Calculated properties

| compound | symmetry | case | method | remark | result |
|---|---|---|---|---|---|
| CuNbO3 | R3c | (11-20) surface | r2SCAN meta-GGA | - | E_surf 1.0 J/m2 |
| Zr(TeO3)2 | P2_1, #4 | - | r2SCAN meta-GGA | without LO-TO splitting | ω_max(Γ) 864 1/cm |
| BaCa2H5F(11-20) | P-62m, #189 | - | r2SCAN meta-GGA | - | E_surf 0.5 J/m2 |
| KGaGe4Se10 | I-4 | - | the study of doping limits (r2SCAN+rVV10, against HSE06's band edges) | - | p-type pinning level E_pin − E_VBM 0.80 eV |
| platinum tin germanide Pt4Sn3Ge | P6_3/mmc, #194 | - | r2SCAN meta-GGA | - | density 12.78 g cm⁻³; atomisation energy per atom 5.05 eV/atom; density of states at the Fermi energy 0.284 per eV per atom |
| lithium lanthanum arsenide Li3La2As3 | P6_3/mcm, #193 | (10-11) face | r2SCAN+rVV10 | - | E_surf 0.9 J/m2 |
| indium gallium nitride In2GaN3 | Cmc2_1, #36 | - | r2SCANh | - | atomic volume 14 A^3/atom |
| calcium lead selenide Ca3Pb4Se7 | R3, #146 | - | r2SCAN+rVV10 | - | net magnetic moment μ 0.0 μ_B/atom |
| Ba2P2S6(101) | P2_1/c, #14 | - | r2SCAN+rVV10 | - | E_surf 0.4 J/m2 |
| Y9Mg17 intermetallic | Cmmm, #65 | interstitial H atom | r2SCAN meta-GGA | - | change in total magnetization of the cell upon insertion of one H atom -0.83 μB |
| Sr11O10S | R-3m | - | HSE06 hybrid DFT | - | calculated minimum direct energy gap 3.51 eV; calculated Eg^SOC 2.94 eV |
| Zn2GeSiP4(102) | I-4, #82 | - | r2SCAN+rVV10 | - | E_surf 1.1 J/m2 |